Crystal; Space group; Case; Functional; Remark; Result
orthorhombic intermetallic Fe4Pd3Pt2; No. 44; -; HISS; -; calculated band gap 0.00 eV
CoSb2O3Br2; -; sheet; PBEsol+U; not the ground state; largest spin moment on one atom 2.685 μB
cubic intermetallic Ti4Au4AlTl3; No. 215; -; DFT-r2SCAN; -; "transverse speed of sound in a polycrystal 1.930 km/s; elastic Debye temperature 235.3 K"
trigonal ZrSnPtS6 (zirconium tin platinum sulfide); No. 156; -; B3LYP; -; "calculated widest gap near the Fermi level 1.708 eV; calculated gap between filled and empty levels 1.708 eV"
K3NaP2O6F2; P-3m1; neutral P interstitial, 42-atom cell, from the pure elements; SevenNet-l3i5 (machine-learned potential); -; formation energy 3.63 eV
orthorhombic intermetallic CuZn2Al; No. 59; -; HISS; -; density of states within about 0.2 eV of the Fermi level 0.154 states/eV per atom
Ga4AlAs2Sb3; Cm; Sn substituting for Sb (site 3 of 3), 1 in 9; revTPSS; -; "calculated widest gap near the Fermi level 0.298 eV; calculated gap between filled and empty levels 0.000 eV"
monoclinic CuGaOS(0 0 1) slab; No. 14; 8.8 Å thick film; DFT (LDA); -; calculated band gap 1.08 eV